formula	space group	case	theory	remark	result
NbTaSe2S2I4	-	2D slab	PBEsol	-	ionisation energy 5.06 eV
1T-TiSe2	P-3m1	-	SevenNet-0 (machine-learned potential)	doubtful: it includes the strain energy of another functional's geometry	formation energy -1.11 eV atom⁻¹